Computed values

formula	system	method	remark	ΔrE for separately adsorbed species [eV]
elementary step NH2NH* → NHNH* + H* on O-covered Ru(0001) with 11.8 preadsorbed O atoms per nm²	periodic surface cell of 1.02 square nanometres	RPBE//rev-vdW-DF2	not checked against measurements	1.02
NHN(ads) → N2(ads) + H(ads) on the Mo(111) surface	-	rev-vdW-DF2	not checked against measurements	-0.58